Within HSEsol, Ni3C (R-3c) (+1% uniaxial strain along [11-20]) is found to have a DOS near E$_{F}$ (about ±0.2 eV) of 0.356 states/eV per atom, an elastic strain energy of 0.378 meV per atom and a σ (uniaxial, tension positive) of 1.505 GPa.

ordered GaP$_{0.25}$Sb$_{0.75}$ (Cm) (under biaxial strain of -2.4% in the (001) plane, other dimensions fixed) was studied in GGA-PBEsol, where its DOS near E$_{F}$ (about ±0.2 eV) equals 0.036 states/eV per atom, its elastic strain energy equals 13.50 meV per atom and its average in-plane stress (σ$_{xx}$ + σ$_{yy}$)/2 (tensile > 0) equals -3.626 GPa.

Within r2SCAN+SOC, AgCd$_{2}$Ga (R3m) (lattice parameters set to AgZn$_{2}$Ga values) is found to have a DOS near E$_{F}$ (about ±0.2 eV) of 0.244 states/eV per atom and an average electron speed at the Fermi level of 10.97 10⁵ m/s.

MgScZr$_{2}$N (P4/mmm) (lattice parameters set to MgScTi$_{2}$N values) was studied in r2SCAN+SOC, where its DOS near E$_{F}$ (about ±0.2 eV) equals 0.407 states/eV per atom.

Within SCAN, MoNi$_{2}$Al (P4/mmm) is found to have a DOS near E$_{F}$ (about ±0.2 eV) of 0.765 states/eV per atom and an average electron speed at the Fermi level of 3.705 10⁵ m/s.

Sc3Pt2Al (Immm) (-2% biaxial strain in the (001) plane) was studied in HSE, where its DOS near E$_{F}$ (about ±0.2 eV) equals 0.453 states/eV per atom, its elastic strain energy equals 8.604 meV per atom and its average in-plane stress (σ$_{xx}$ + σ$_{yy}$)/2 (tensile > 0) equals -3.799 GPa.

Within WC, Lu$_{2}$PdAg (P4/mmm) is found to have a DOS near E$_{F}$ (about ±0.2 eV) of 0.662 states/eV per atom and an average electron speed at the Fermi level of 5.824 10⁵ m/s.

W$_{2}$MoPt (P4/mmm) was studied in TPSS, where its DOS near E$_{F}$ (about ±0.2 eV) equals 0.775 states/eV per atom and its average electron speed at the Fermi level equals 6.197 10⁵ m/s.